crystal  space group  method  result
LaCuSe2  P21/c  r2SCAN+rVV10  b-axis hole mass m_h,b 0.22 m0; hole effective mass along a* 2.0 m0; c-axis hole effective mass 5.2 m0
Sr4Fe3MoO12  P4/mmm  r2SCAN+U  m* of holes parallel to the (001) plane 3.1 m0; c-axis hole effective mass 0.35 m0
Ba2OSe  Pmn21, no. 31  r2SCAN+rVV10  hole effective mass along the a axis 0.39 m0; b-axis hole mass m_h,b 2.8 m0; c-axis hole effective mass 8.3 m0
Co2(PO4)(OH)  Pnnm, no. 58  r2SCAN+U  c-axis hole effective mass 1.9 m0; b-axis hole mass m_h,b 3.2 m0
CsSH  I4/m, no. 87  r2SCAN+rVV10  m* of holes parallel to the (001) plane 2.9 m0; c-axis hole effective mass 0.78 m0
Ce3GeO8  I-42m, no. 121  r2SCAN  m* of holes parallel to the (001) plane 4.3 m0; c-axis hole effective mass 1.3 m0
Ba2ScPuS6  P21/c, no. 14  r2SCAN+rVV10  hole effective mass at 4 degrees from the direction perpendicular to the bc plane 3.2 m0; hole effective mass at 4 degrees from the crystallographic c direction 3.5 m0; b-axis hole mass m_h,b 3.6 m0
RbReF8  P4/nmm, no. 129  r2SCAN  m* of holes parallel to the (001) plane 24 m0
LiAcBiH  P3m1  r2SCAN  m* of holes parallel to the (001) plane 0.99 m0; c-axis hole effective mass 3.1 m0
NaVO2  C2/m, no. 12  r2SCAN+U  hole effective mass along the a axis 1.5 m0; b-axis hole mass m_h,b 3.4 m0
Cs2MgGeS4  Fddd  r2SCAN+rVV10  hole effective mass along the a axis 1.7 m0; b-axis hole mass m_h,b 1.7 m0; c-axis hole effective mass 16 m0
GdDyBr6  C2  r2SCAN+rVV10  out-of-plane hole effective mass (⊥ ab) 0.68 m0; hole effective mass along the a axis 3.2 m0; b-axis hole mass m_h,b 4.5 m0
C12H18N2O3S  P-1, no. 2  r2SCAN+rVV10  hole effective mass m_h* at 15° from [100] 4.3 m0; hole effective mass along a direction 21° from [1−11] 6.0 m0; hole effective mass along a direction 9° from [1−1−1] 16 m0
Ba2ZrF8  Pnma, no. 62  r2SCAN  c-axis hole effective mass 31 m0; b-axis hole mass m_h,b 34 m0
KTc2O2F9  P2/c, no. 13  r2SCAN+rVV10  hole effective mass m_h* at 2° from [100] 5.2 m0
BaB2S4  Cc, no. 9  r2SCAN  m_h* (2° from c*) 1.9 m0; b-axis hole mass m_h,b 4.2 m0; hole effective mass m_h* at 2° from [100] 5.5 m0
Rb2K2BeAs2  R-3m, no. 166  r2SCAN+rVV10  m* of holes parallel to the (001) plane 2.6 m0; c-axis hole effective mass 2.9 m0
Ba3Y2O5Cl2  I4/mmm, no. 139  r2SCAN  m* of holes parallel to the (001) plane 1.1 m0
KNa2AgCl4  Cmcm, no. 63  r2SCAN+rVV10  hole effective mass along the a axis 1.3 m0; c-axis hole effective mass 8.6 m0
Bi6FeNb3O18  P1  r2SCAN+U  hole effective mass along the a axis 2.7 m0; b-axis hole mass m_h,b 5.7 m0
Au3SnP7  P21/m, no. 11  r2SCAN  b-axis hole mass m_h,b 0.20 m0; hole effective mass m_h* at 5° from [100] 0.60 m0; m_h* (5° from c*) 1.3 m0
Ba2SrWO6  R-3, no. 148  r2SCAN  m* of holes parallel to the (001) plane 4.6 m0; c-axis hole effective mass 5.2 m0
GaAmO3  P63/mmc  r2SCAN  m* of holes parallel to the (001) plane 2.2 m0
β-ZrNI  -  r2SCAN+rVV10  m* of holes parallel to the (001) plane 0.63 m0; c-axis hole effective mass 2.5 m0